Simulation summary

According to DFT (r2SCAN), SSeZr (P-3m1) (at 2 GPa) has a calculated Eg^dir of 0.941 eV. At the DFT (r2SCAN) level, tin zinc oxide (Sn7ZnO8) (Pmm2) (-0.5% equibiaxial strain in (001)) shows a calculated Eg^dir of 1.543 eV. At the GW (G0W0 from PBE) level, GaAlSb2 (P3m1) shows a calculated Eg^dir of 0.802 eV. According to HSE06@PBE, Ba3B2As4 (P212121) (at 2 GPa) has a calculated Eg^dir of 1.813 eV. At the DFT (LDA) level, CuAu-I AlAs2Ga (-0.5% uniaxial strain parallel to [100]) shows a calculated Eg^dir of 1.048 eV. According to optB86b-vdW, Al8C4OS3 (R3m) (+1.5% equibiaxial strain in (0001)) has a calculated Eg^dir of 0.404 eV. At the PBE+D3(BJ) level, copper aluminum telluride (CuAlTe2) (I-42d) shows a calculated Eg^dir of 1.248 eV. Measurements on it find a band gap of 2.06 eV (approximate). According to hybrid DFT (HSE06), cubic InN has a calculated Eg^dir of 0.392 eV. As measured, it has a band gap of 0.61 eV (zincblende, direct).